formula, case, theory, remark, C-Hf separation at the saddle point (bond formed in the reaction) [Å], Al-F separation at the saddle point (bond formed in the reaction) [Å], interatomic Al-C distance in the activated complex (bond cleaved by the reaction) [Å], interatomic F-Hf distance in the activated complex (bond cleaved by the reaction) [Å], lower-bound estimate of the imaginary harmonic frequency at the transition state [1/cm]
"fluorinated monoclinic HfO2(-111), with 18.3 F per nm²", "ligand transfer F* + Al(C2H5)3 → C2H5* + AlF(C2H5)2, which hands C2H5 to a top Hf atom (originally bonded to 5 F and 3 O), 1.31 nm² cell", r²SCAN+rVV10, "the starting site has a lower form; the surface is metastable, as it has a lower form", 2.35, 1.77, 2.47, 2.11, 76
HfF4(100) with one added HfF4 unit, "ligand transfer F* + AlCl(CH3)2 → CH3* + AlFCl(CH3), which hands CH3 to the added Hf atom (originally bonded to 6 F), 1.52 nm² cell", r²SCAN+rVV10, -, 2.26, 1.86, 2.42, 2.45, 44